Computed values

SnGaIr2Ba(100) surface (No. 129), 6.6 Å thick film by r²SCAN → average nearest-neighbor distance 2.704 angstrom, extent of the slab's atomic coordinates along the surface normal 4.984 angstrom, minimum atomic pair distance r_min 2.472 angstrom
Ge3Si2C(11-20) surface (No. 156), 9.3 Å thick film by HSE06 → ionization potential (IP) 4.63 eV
Ag3Cs3P2 (No. 166), neutral missing phosphorus atom, 32-atom supercell, referenced to the pure elements by r²SCAN+SOC (remark: doubtful: it includes the strain energy of another functional's geometry) → formation energy E_f 2.81 eV
GaAlSb2 (Pca21) by PET-OMat-S (machine-learned potential) → lowest zone-centre optic mode frequency (negative when imaginary) 52.65 1/cm
Al2Fe3B2(100) surface (No. 65), 7.2 Å thick film by r²SCAN → calculated VBM–CBM gap 0.00 eV
Cu3Pd3Cr(0001) surface (No. 176), 4.4 Å thick film by HSE06 (remark: not the ground state) → net spin moment 0.66 μB/atom
Ti5Si3N (No. 193), neutral missing titanium atom (17-fold site), 36-atom supercell, referenced to the pure elements by MACE-MPA-0 (machine-learned potential) → formation energy E_f 3.47 eV
zinc blende aluminum nitride, nickel-on-aluminum substitution, 1 of 27 replaced by r²SCAN+rVV10 → calculated largest energy gap near the Fermi level 1.676 eV, calculated energy of the lowest unoccupied state relative to the highest occupied state 1.355 eV; vs expt.: undoped AlN (zincblende, F-43m): band gap 5.34 eV
Pb3Zr5O (No. 193), fluorine-on-oxygen substitution, 1 of 4 replaced by HSE06 → N(E) within ~0.4 eV of EF 0.417 states/eV per atom
Zr2Hf3C2N3(110) surface (No. 107), 6.8 Å thick film by SevenNet-0 (machine-learned potential) → surface energy per unit area 1.45 J/m^2
Bi3Sc6Te2S (No. 12) by PBEsol → compression modulus 71 GPa
CaBiO2I (I4mm), (100) surface, 9.9 Å film by r²SCAN → calculated minimum direct band gap 0.885 eV
reidite (zirconium silicate) (No. 88), lanthanum-on-zirconium substitution, 1 of 4 replaced by PBEsol → total magnetization of the cell 0.991 μ_B, highest spin magnetic moment among all atomic sites 0.140 μ_B
ZnY3 (No. 65) by AM05 → N(E) within ~0.4 eV of EF 1.306 states/eV per atom
GaSiO3(10-11) surface (No. 162), 10.1 Å thick film by HSE06 → EA 3.08 eV
IrBiS (Pca21), (100) surface, 9.2 Å film by rVV10 → calculated VBM–CBM gap 0.00 eV
MoTaZr2C4(11-20) surface (No. 160), 8.0 Å thick film by r²SCAN+SOC (remark: doubtful: it includes the strain energy of another functional's geometry) → surface energy per unit area 2.99 J/m^2
CuSmSi(11-20) surface (No. 194), 4.1 Å thick film by PBEsol → average nearest-neighbor distance 2.508 angstrom, extent of the slab's atomic coordinates along the surface normal 1.995 angstrom, minimum atomic pair distance r_min 2.285 angstrom
GaAgSr2 (No. 38) by MACE-MPA-0 (machine-learned potential) (remark: doubtful: it relaxed to a cell whose proportions differ from the given one's by over 8%) → lowest zone-centre optic mode frequency (negative when imaginary) 73.91 1/cm
NiCoFeMn (No. 156) by PET-OMat-S (machine-learned potential) → lowest zone-centre optic mode frequency (negative when imaginary) 126.4 1/cm
Cu5Rh (No. 155) by MACE-MPA-0 (machine-learned potential) → VRH shear modulus G 49.86 GPa, Hill-averaged Young's modulus 134.7 GPa, second-order elastic constant C11 229.4 GPa, second-order elastic constant C12 135.2 GPa, second-order elastic constant C13 92.80 GPa, second-order elastic constant C33 249.2 GPa
Hf3VS2Se6 (Cm), neutral S vacancy (next to 1 Hf and 2 V), 36-atom cell, from the pure elements by r²SCAN+D3(BJ) → formation energy E_f 1.50 eV
strontium iodide (SrI2) (No. 61) by GAM (remark: doubtful: it includes the strain energy of another functional's geometry) → formation energy per atom -1.66 eV atom⁻¹; vs expt.: formation enthalpy -558.1 kJ/mol, or -1.928 eV/atom (298 K)
ordered Ba0.5Ca0.5Au (No. 123), zirconium-on-calcium substitution, 1 of 8 replaced by r²SCAN+SOC → N(E) within ~0.4 eV of EF 0.659 states/eV per atom
ScLuLa2O6 (No. 156) by HSE06 → formation energy per atom -3.48 eV atom⁻¹
Ni2SmGe2 (No. 139), gallium-on-germanium substitution, 1 of 10 replaced by PBEsol → unit cell dimension a 4.054 angstrom, cell parameter along the c axis 9.921 angstrom, avg. dopant–NN distance (5 neighbors) 2.421 angstrom, relative change in volume per atom 0.258 %
Ge7S2Te5 (No. 8), neutral missing germanium atom (site 1 of 7), 56-atom supercell, referenced to the pure elements by HSE06 (remark: doubtful: it includes the strain energy of another functional's geometry) → formation energy E_f 0.38 eV
Mo2Ta2Se5Te3 (No. 156) by PBEsol → N(E) within ~0.4 eV of EF 0.429 states/eV per atom, highest spin magnetic moment among all atomic sites 0.000 μ_B
VSr3Si2O8 (No. 164) by MS0 → highest spin magnetic moment among all atomic sites 2.612 μ_B
RhMoZr2(110) surface (No. 225), 4.6 Å thick film by rev-vdW-DF2 → E_vac − EF 4.30 eV
Ni3PtFe4 (No. 123), neutral missing nickel atom (site 2 of 3), 32 atoms per supercell by PBEsol+DMFT → largest long-lived d-shell local moment in the paramagnetic state 2.435 μ_B, highest instantaneous on-site magnetic moment of the d electrons 2.708 μ_B
Ga2In6TeSe7, two-dimensional (2D) nanosheet by PBEsol (remark: doubtful) → EA 4.21 eV